Formula	Case	Theory	Remark	Result
Zr(NEtMe)4 adsorbed on Si(100)-(2×1), with one H on each dimer atom	not dissociated, surface concentration 0.42E14 cm-2	r2SCAN+rVV10	-	Bader charge on the adsorbate (net, positive for electron loss) 0.02 e; E_vac(after adsorption) − E_vac(before adsorption) -0.21 eV
SiH2(NEt2)2 adsorbed on bare Cu(111)	coverage 0.67 per nm², intact	r2SCAN+rVV10	-	Bader charge on the adsorbate (net, positive for electron loss) -0.01 e; adsorbate-induced work-function shift, Δφ -1.13 eV
AlCl3 adsorbed on TiN(111) whose next N layer is made up entirely of O, with one H per three O, attached to O	not dissociated, surface concentration 1.08E14 cm-2	r2SCAN+rVV10	an idealized termination	Bader charge on the adsorbate (net, positive for electron loss) 0.13 e; adsorbate-induced work-function shift, Δφ 1.72 eV
CH3NCH/NbSi2(10-12) (Si-terminated)	-	rev-vdW-DF2	-	Bader charge on the adsorbate (net) -1.46 e; adsorption-induced work function shift Δφ for a surface area of 1.53 nm² per adsorbate -0.44 eV; largest harmonic frequency of the adsorbed species 3017 1/cm
EtCOOH adsorbed on bare CoSi2(111), ending in a Si-Co-Si trilayer	not dissociated, surface concentration 0.91E14 cm-2	r2SCAN+rVV10	at best metastable, as a reacted form is lower in r2SCAN+rVV10	Bader charge on the adsorbate (net, positive for electron loss) -0.17 e; adsorbate-induced work-function shift, Δφ -1.32 eV
cyclo[CH2CHCHCHCHCH] adsorbed on Si-terminated C49-TiSi2(021) (axes a < c < b)	-	rev-vdW-DF2	the surface itself rearranges	Bader charge on the adsorbate (net) -1.54 e; adsorption-induced work function shift Δφ for a surface area of 1.36 nm² per adsorbate -0.52 eV; largest harmonic frequency of the adsorbed species 3090 1/cm
MoHI3 on Mo(110)	-	rev-vdW-DF2	some starts fell apart, so it may be short-lived	Bader charge on the adsorbate (net) -1.22 e; adsorption-induced work function shift Δφ for a surface area of 1.12 nm² per adsorbate -0.69 eV; largest harmonic frequency of the adsorbed species 1356 1/cm
Al(CH3CH(CH2)CH3) adsorbed on Al/Rh-terminated RhAl(110)	-	rev-vdW-DF2	-	Bader charge on the adsorbate (net) 1.05 e; adsorption-induced work function shift Δφ for a surface area of 1.01 nm² per adsorbate -0.45 eV; largest harmonic frequency of the adsorbed species 3001 1/cm